Computed values

## 2H-aluminium nitride, Mg$_{Al}$-Va$_{Al}$, charge -1, spin 3/2, about Cs symmetry, nucleus: Al with 4 N at 1.83 to 1.90 Å, 1.83 Å from the atom with the most spin, mean of 2 alike
hybrid DFT (HSE06) results
remark: the isotropic part lacks core polarization
principal ²⁷Al hyperfine coupling of smallest magnitude: -8.23 MHz
principal ²⁷Al hyperfine coupling of second-largest magnitude: -9.66 MHz
largest-magnitude principal value of the ²⁷Al hyperfine tensor: -9.93 MHz

## sapphire (aluminum(III) oxide), Y$_{Al}$-Y$_{Al}$, charge +1, spin 1/2, about C1 symmetry, nucleus: Al with 6 O at 1.80 to 2.01 Å, 1.97 Å from the atom with the most spin
hybrid DFT (HSE06) results
remark: the isotropic part lacks core polarization
principal ²⁷Al hyperfine coupling of smallest magnitude: -15.2 MHz
principal ²⁷Al hyperfine coupling of second-largest magnitude: -16.1 MHz
largest-magnitude principal value of the ²⁷Al hyperfine tensor: -17.2 MHz